Simulation summary

formula	case	method	remark	result
m-HfO2	W-Zr pair (W_Hf–Zr_Hf), q = +2	DFT (r2SCAN)	-	atoms-in-molecules (AIM) charge of one hafnium atom 4.1 Å from the defect's center 2.66 e; atoms-in-molecules (AIM) charge of one hafnium atom 4.5 Å from the defect's center 2.66 e; atoms-in-molecules (AIM) charge of one hafnium atom 4.7 Å from the defect's center 2.67 e
(0001) face of wurtzite-structure ZnO after hydroxylation, carrying 5.6 OH bridges per nm²	surface Zn atom (bonded to 4 O; 1.2 Å below the adsorbate-free surface's top heavy atom; one of 3 alike) beside reacted SiHCl3 (split into Cl2HSi (on O) and Cl (on Zn)), 0.92 nm⁻² coverage	r²SCAN on r²SCAN+rVV10 geometries	the slab has an unscreened polarization field; other products may be lower	ground-state Bader charge of Zn 1.30 e; final-state Bader charge of Zn, including the core-hole charge 1.87 e; difference between the highest and lowest initial-state Zn 2p3/2 shifts of like atoms 0.34 eV